Compound & System & Method & Remark & Bader charge of the Ga atom [e] & Total Bader charge of the ligands [e] & Outward displacement of the Ga atom [Å] & Length of the Ga atom's shortest bond to the surface [Å] & Number of the Ga atom's remaining bonds to the surface \\
\hline
five-coordinate site of GaF$_3$(01$\bar{1}$2) & top Ga atom (originally bonded to 5 F) carrying 3 CF3COO (the surface has 3 F fewer), 2.01 nm² slab cell & r2SCAN+rVV10 & a state may be metastable & 2.17 & -2.02 & 0.34 & 1.89 & 3 \\